Simulation summary

At the ωB97M-V/C-PCM//B3LYP-D4 level, the aqueous cleavage of the Ta-O bond of TaO(OH)2-OTaO(OH)2 (a cluster model of Ta2O5) by acid hydrolysis with H3O⁺ (3 further explicit waters, etchant at 1 mol/L, hydrolysis) (remark: this method missed its lab check; the change with temperature is unreliable; the metal has fewer neighbors than in many solids, so may react far more easily than its film; the metal may hold too few waters; ωB97M-V's barriers on metals are below measured ones; forms with a further bridge, which can be much lower, were left out) shows a log10 of the pseudo-first-order Eyring rate constant per bond in s⁻¹ at 80 °C and 1 mol/L etchant of -3.5 and a log10 of the pseudo-first-order Eyring rate constant per bond in s⁻¹ at 160 °C and 1 mol/L etchant of -0.4.
According to LC-ωPBE-D3(BJ)/SMD//B3LYP-D4, the aqueous cleavage of the Si-N bond of Si(NH2)-NH at a corner of the cage Si4(NH)6, whose other corners bear H (a cluster model of silicon nitride) by acid hydrolysis with H3O⁺ (3 further explicit waters, etchant at 1 mol/L, associative path) (remark: this method missed its lab check; the change with temperature is unreliable; ωB97M-V's Si-N barriers are far below those from measured etch rates) has a log10 of the pseudo-first-order Eyring rate constant per bond in s⁻¹ at 80 °C and 1 mol/L etchant of 9.9 and a log10 of the pseudo-first-order Eyring rate constant per bond in s⁻¹ at 160 °C and 1 mol/L etchant of 10.4.
At the ωB97M-V/C-PCM//B3LYP-D4 level, the aqueous reaction in which HOCl oxidizes the germanium cluster model GeH(GeH3)2-H at its Ge–H bond (oxidation by a one-step mechanism, 1 mol dm⁻³ etchant, 3 explicit water molecules added) (remark: this method missed its lab check; the change with temperature is unreliable; B3LYP-D4 and ωB97M-V disagree, so the saddle may be misplaced; ωB97M-V's barriers for Ge and SiGe are far above those from measured etch rates) shows a log10 of the pseudo-first-order Eyring rate constant per bond in s⁻¹ at 80 °C and 1 mol/L etchant of -9.1.
According to LC-ωPBE-D3(BJ)/SMD//B3LYP-D4, the oxidation of the Ge–H bond in the Ge cluster model GeH(GeH3)(OH)-H by peracetic acid in aqueous solution (oxidation by a one-step mechanism, 1 mol dm⁻³ etchant, 3 explicit water molecules added) (remark: this method missed its lab check; the change with temperature is unreliable; B3LYP-D4 and ωB97M-V disagree, so the saddle may be misplaced; ωB97M-V's barriers for Ge and SiGe are far above those from measured etch rates) has a log10 of the pseudo-first-order Eyring rate constant per bond in s⁻¹ at 80 °C and 1 mol/L etchant of -9.8.
According to r2SCAN-D4/SMD//B3LYP-D4, Ge–Si bond oxidation in Ge(SiH3)(OH)2-SiH3 (SiGe model cluster) by aqueous HO2⁻ (1 further explicit water, etchant at 1 mol/L, multistep oxidation) (remark: this method missed its lab check; the change with temperature is unreliable; with so few waters the separated reactants lie too high, so the etchant seems too reactive; ωB97M-V's barriers for Ge and SiGe are far above those from measured etch rates) has a log10 of the pseudo-first-order Eyring rate constant per bond in s⁻¹ at 80 °C and 1 mol/L etchant of 9.8.
According to ωB97M-V/C-PCM//B3LYP-D4, Si–O bond cleavage in Si(OSiH3)2(OH)-OH (a cluster model of SiO2) by F⁻ in aqueous solution (with 3 extra explicit water molecules and 1 M etchant, via an associative route) (remark: this method missed its lab check; the change with temperature is unreliable) has a log10 of the pseudo-first-order Eyring rate constant per bond in s⁻¹ at 80 °C and 1 mol/L etchant of -0.4.
According to LC-ωPBE-D3(BJ)/SMD//B3LYP-D4, the aqueous etch step in which acetic acid breaks the Ge-O bond of the GeO2 model cluster Ge(OH)3-OGe(OH)3 (with 3 extra explicit water molecules and 1 M etchant, via an associative route) (remark: this method missed its lab check; the change with temperature is unreliable) has a log10 of the pseudo-first-order Eyring rate constant per bond in s⁻¹ at 80 °C and 1 mol/L etchant of 3.4.
At the r2SCAN-D4/SMD//B3LYP-D4 level, aqueous-phase scission by HF of the In–O linkage in the [In(OH)3–OSi(OH)3]⁻ cluster representing a silicate of indium (3 extra explicit H2O, [etchant] = 1 M, incoming ligand coordinates to the metal first) (remark: this method missed its lab check; the change with temperature is unreliable; the metal has fewer neighbors than in many solids, so may react far more easily than its film; the metal may hold too few waters; ωB97M-V's barriers on metals are below measured ones; forms with a further bridge, which can be much lower, were left out) shows a log10 of the pseudo-first-order Eyring rate constant per bond in s⁻¹ at 80 °C and 1 mol/L etchant of 7.8.
According to PBE0-D3(BJ)/SMD//B3LYP-D4, rupture of the silicon–oxygen bond of the low-k organosilicate model compound Si(OSiH3)(CH3)2-OSiH3 by the combined action of HF and H3O⁺ in an aqueous medium (adduct-free direct pathway, 1 M etchant as a preformed complex, 3 added explicit waters) (remark: this method missed its lab check; the change with temperature is unreliable) has a common logarithm of the transition-state theory (TST) rate per bond per second with 1 molar pre-associated etchant at 80 °C of -1.2.
At the ωB97M-V/C-PCM//B3LYP-D4 level, the aqueous oxidation of the Ge-H bond of Ge(GeH3)2F-H (a cluster model of germanium) by HO2⁻ (3 further explicit waters, etchant at 1 mol/L, multistep oxidation) (remark: this method missed its lab check; the change with temperature is unreliable; probably too high, as this functional overestimates saddles with a long O-O bond; ωB97M-V's barriers for Ge and SiGe are far above those from measured etch rates) shows a log10 of the pseudo-first-order Eyring rate constant per bond in s⁻¹ at 80 °C and 1 mol/L etchant of -5.4.
At the DLPNO-CCSD(T)/CBS//B3LYP-D4 plus ωB97M-V/SMD solvation level, the aqueous oxidation of the Si-H bond of Si(OSiH3)3-H (a cluster model of silicon's native oxide) by HO2⁻ (3 further explicit waters, etchant at 1 mol/L, multistep oxidation) (remark: this method missed its lab check; the change with temperature is unreliable) shows a log10 of the pseudo-first-order Eyring rate constant per bond in s⁻¹ at 80 °C and 1 mol/L etchant of 3.3.
At the DLPNO-CCSD(T)/CBS//B3LYP-D4 plus ωB97M-V/SMD solvation level, the aqueous cleavage of the Si-N bond of Si(NH2)2-NH in the ring Si(NH2)2NH(SiH2NH) (a cluster model of silicon nitride) by F⁻ (3 further explicit waters, etchant at 1 mol/L, associative path) (remark: this method missed its lab check; the change with temperature is unreliable; ωB97M-V's Si-N barriers are far below those from measured etch rates) shows a log10 of the pseudo-first-order Eyring rate constant per bond in s⁻¹ at 80 °C and 1 mol/L etchant of 2.0.
At the r2SCAN-D4/SMD//B3LYP-D4 level, the aqueous cleavage of the Si-Si bond of Si(OH)-Si under the dimer of a nine-atom cage cut from Si(100) and capped with H (a cluster model of silicon) by water (in neat water with 3 additional explicit waters, direct route without adduct formation) (remark: this method missed its lab check; the change with temperature is unreliable) shows a log10 of the Eyring rate constant per bond (s⁻¹) in pure water at 80 °C of -1.6 and a log10 of the Eyring rate constant per bond (s⁻¹) in pure water at 160 °C of -0.5.
At the DLPNO-CCSD(T)/CBS//B3LYP-D4 plus ωB97M-V/SMD solvation level, Si–Ge bond cleavage in SiH(OH)2-GeH3 (a cluster model of SiGe) by OH⁻ in aqueous solution (with 3 extra explicit water molecules and 1 M etchant, via an associative route) (remark: this method missed its lab check; the change with temperature is unreliable; ωB97M-V's barriers for Ge and SiGe are far above those from measured etch rates) shows a log10 of the pseudo-first-order Eyring rate constant per bond in s⁻¹ at 80 °C and 1 mol/L etchant of 5.4.
According to PBE0-D3(BJ)/SMD//B3LYP-D4, Ti–O bond cleavage in Ti(OH)3-OTi(OH)3 (a cluster model of TiO2) by HF2⁻ in aqueous solution (3 extra explicit H2O, [etchant] = 1 M, incoming ligand coordinates to the metal first) (remark: this method missed its lab check; the change with temperature is unreliable; the metal has fewer neighbors than in many solids, so may react far more easily than its film; the metal may hold too few waters; ωB97M-V's barriers on metals are below measured ones; forms with a further bridge, which can be much lower, were left out) has a log10 of the pseudo-first-order Eyring rate constant per bond in s⁻¹ at 80 °C and 1 mol/L etchant of 6.2.
At the ωB97M-V/C-PCM//B3LYP-D4 level, Si–Ge bond cleavage in Si(OH)3-GeH3 (a cluster model of SiGe) by F⁻ in aqueous solution (with 3 extra explicit water molecules and 1 M etchant, via an associative route) (remark: this method missed its lab check; the change with temperature is unreliable; ωB97M-V's barriers for Ge and SiGe are far above those from measured etch rates) shows a log10 of the pseudo-first-order Eyring rate constant per bond in s⁻¹ at 80 °C and 1 mol/L etchant of 6.5.